At the vdW-DF3-opt2 level, Mg3Hg3S4Se2 (P3m1) shows an E_form of -0.85 eV/atom.
According to PBEsol, MgBeZn2Te4 (P3m1) has an E_form of -0.45 eV/atom.
According to r2SCAN, Cu2MnTiS2Se2 (Fmm2) (remark: not the ground state) has an E_form of -0.86 eV/atom.
At the LDA level, TaAg2In (F-43m) shows an E_form of 0.37 eV/atom.
At the BEEF-vdW level, TaMoSi (P-62m) shows an E_form of -0.53 eV/atom.
At the r²SCAN+D3(BJ) level, PoGa2Se4 (I4/m) shows an E_form of -0.55 eV/atom.
According to WC, YInCO (P63mc) has an E_form of -1.18 eV/atom.
At the r2SCAN level, Ta5ZrCN2 (P3m1) shows an E_form of -0.94 eV/atom.
At the PBEsol level, La2OTe2 (Ibam) shows an E_form of -2.28 eV/atom.
At the HSE06 level, SrYGa4 (I-4m2) shows an E_form of -0.58 eV/atom.
At the PBEsol level, RbK3Po2 (P-4m2) shows an E_form of -0.86 eV/atom.
According to LDA, HgMn3S2Te2 (R3m) (remark: not the ground state) has an E_form of -0.15 eV/atom.
According to BEEF-vdW, Ti2Bi5S12 (C2/m) has an E_form of -0.63 eV/atom.
According to PET-OMAD-S (machine-learned potential), LuBS3 (C2/m) has an E_form of -1.03 eV/atom.
According to HSE06, SrMg2P2O8 (R-3) (remark: doubtful: it includes the strain energy of another functional's geometry) has an E_form of -2.87 eV/atom.
According to r2SCAN, HfZr5C3N3 (P3m1) has an E_form of -1.38 eV/atom.
According to optB88-vdW, RbBrF6 (R-3m) has an E_form of -1.75 eV/atom.
According to LDA, Al3GaN2As2 (Cmm2) (remark: doubtful: it includes the strain energy of another functional's geometry) has an E_form of -0.61 eV/atom.
At the RPA@r²SCAN level, Sc2NS (R-3m) (remark: doubtful: it includes the strain energy of another functional's geometry) shows an E_form of -2.06 eV/atom.
At the vdW-DF3-opt1 level, BaMgAs2 (P-6m2) shows an E_form of -0.75 eV/atom.
At the r2SCAN level, NiAu5 (Cmmm) shows an E_form of 0.07 eV/atom.
At the PBEsol level, AlN (R3m) shows an E_form of -1.46 eV/atom. When AlN (hexagonal, P63mc) is measured, the formation enthalpy is -318 kJ/mol (298 K).
According to MS-PBEl, InGa2N2As (Imm2) has an E_form of 0.02 eV/atom.
According to PET-OMAD-S (machine-learned potential), In3AlAs4 (P3m1) has an E_form of -0.24 eV/atom.
According to LDA, Ba3Sc2O7 (I4/mmm) has an E_form of -3.38 eV/atom.
According to MS-PBEl, WPt (Pmma) has an E_form of -0.30 eV/atom.
At the LAK level, Ba2PbSiSe6 (C2) shows an E_form of -1.10 eV/atom.
According to PBEsol, CrRh2 (P63/mmc) has an E_form of -0.11 eV/atom.
According to r²SCAN+D3(BJ)-ATM, CaAlGa3O7 (P1) (remark: doubtful: it includes the strain energy of another functional's geometry) has an E_form of -2.58 eV/atom.
According to HSE06, La3FeBi (R3m) has an E_form of -0.22 eV/atom.
At the N12 level, TlSeO3F (P21/m) (remark: doubtful: it includes the strain energy of another functional's geometry) shows an E_form of -1.01 eV/atom.
According to optB88-vdW, ScTiCo4 (F-43m) has an E_form of -0.37 eV/atom.